Computed values

Calculations on In3PtIr2Mg3 [P-62m] with SevenNet-l3i5 (machine-learned potential) yield a bulk elastic modulus of 101 GPa.

Calculations on SrCa3Hg2Ge2 [P-4m2] with MACE-MPA-0 (machine-learned potential) yield a bulk elastic modulus of 37 GPa.

Calculations on Ir2Fe3Cr3N2 [Fmmm] with DFT (PBEsol) (remark: doubtful) yield a bulk elastic modulus of 262 GPa.

With PET-OMat-S (machine-learned potential), we obtain for K2N3Br [P4/mbm] a bulk elastic modulus of 17 GPa.

Calculations on Ni5Co [P-6m2] with DFT (PBEsol) yield a bulk elastic modulus of 231 GPa.

With r2SCAN meta-GGA, we obtain for ordered CdS0.25Se0.5Te0.25 [P-4m2] a bulk elastic modulus of 51 GPa.

With DFT (PBEsol), we obtain for Sn2ZrN4 [R3m] a bulk elastic modulus of 186 GPa.

With HSE06 hybrid DFT, we obtain for NiTiAs [P6_3/mmc] a bulk elastic modulus of 162 GPa.

Calculations on Sc4Sb2AsTe [Cmmm] with PET-OMat-S (machine-learned potential) yield a bulk elastic modulus of 68 GPa.

With PET-OMat-S (machine-learned potential), we obtain for KCP [Cc] (remark: doubtful: it relaxed to a cell whose proportions differ from the given one's by over 8%) a bulk elastic modulus of 7 GPa.

Calculations on ordered Mg0.75Zn0.25Se [P-43m] with MACE-MPA-0 (machine-learned potential) yield a bulk elastic modulus of 49 GPa.

With DFT (PBEsol), we obtain for RhCuAl4 [P3m1] a bulk elastic modulus of 111 GPa.

With DFT (PBEsol), we obtain for Ga2Al4P3Bi3 [P-4m2] a bulk elastic modulus of 59 GPa.

With DFT (PBEsol), we obtain for Mg3CuAg2 [P4/mmm] a bulk elastic modulus of 74 GPa.

Calculations on Mo8Al3B [P422] with MACE-MPA-0 (machine-learned potential) yield a bulk elastic modulus of 274 GPa.

Calculations on Co3FeCe2P4 [C222] with MACE-MPA-0 (machine-learned potential) yield a bulk elastic modulus of 108 GPa.

With PET-OMat-S (machine-learned potential), we obtain for HfMoTiC3 [P3m1] a bulk elastic modulus of 167 GPa.

With HSE06 hybrid DFT, we obtain for Nb3HfC4 [Cmmm] a bulk elastic modulus of 310 GPa.

Calculations on ordered CdI1.5Cl1.5 [C2] with HSE06 hybrid DFT yield a bulk elastic modulus of 3 GPa.

Calculations on GeTi3O8 [P2/m] with r2SCAN meta-GGA yield a bulk elastic modulus of 237 GPa.

With DFT (PBEsol), we obtain for Sc2AsPSe6Te2 [P1] a bulk elastic modulus of 19 GPa.

Calculations on KClF2 [R-3m] with SevenNet-l3i5 (machine-learned potential) yield a bulk elastic modulus of 21 GPa.

With HSE06 hybrid DFT, we obtain for La4PAsBiSb [P2/m] a bulk elastic modulus of 63 GPa.

Calculations on Hf2Zn2SO5 [P1] with DFT (PBEsol) yield a bulk elastic modulus of 169 GPa.

With PET-MAD-S 1.6+D3(BJ) (machine-learned potential), we obtain for LiGaSe2 [P-4m2] a bulk elastic modulus of 42 GPa.

With vdW-DF3-opt1, we obtain for Ag2SrS2 [P-3m1] a bulk elastic modulus of 66 GPa.

Calculations on AgNaSe [Cmme] with PET-MAD-S 1.6+D3(BJ) (machine-learned potential) (remark: doubtful: it relaxed to a cell whose proportions differ from the given one's by over 8%) yield a bulk elastic modulus of 26 GPa.

Calculations on AlKSi [P-6m2] with DFT (PBEsol) yield a bulk elastic modulus of 34 GPa.

Calculations on TlCdRhI6 [P312] with PET-MAD-S 1.6 (machine-learned potential) yield a bulk elastic modulus of 14 GPa.

With DFT-LDA, we obtain for PdV [P4/mmm] a bulk elastic modulus of 239 GPa.

With DFT (PBEsol), we obtain for BaCaZn2Pb2 [P-3m1] a bulk elastic modulus of 39 GPa.

With DFT (PBEsol), we obtain for Bi3Hf2Cu [P-4m2] a bulk elastic modulus of 92 GPa.